[HISS] AlRh4(110) surface (space group I4/m), 4.2 Å thick film: vacuum work function = 4.41 eV
[SevenNet-l3i5 (machine-learned potential)] MgHgZn6S4Te4 (space group Pm): formation enthalpy = -0.55 eV/atom
[PBEsol] TcKRb2O4(100) surface (space group I-4), 6.3 Å thick film: electron affinity (EA) = 2.05 eV
[LDA] Al7Cu4Co3 (space group P4/mmm), Zn-on-Al substitution (Zn_Al) (site 1 of 4), 14.3% Zn substitution: near-Fermi-level density of states (DOS, window half-width ≈ 0.4 eV) = 0.393 states/eV per atom, spin polarisation of the electronic states near the Fermi level = -0.70 %, net magnetic moment of the simulation cell (spin only) = 0.219 Bohr magnetons, highest spin magnetic moment among all atomic sites = 0.195 Bohr magnetons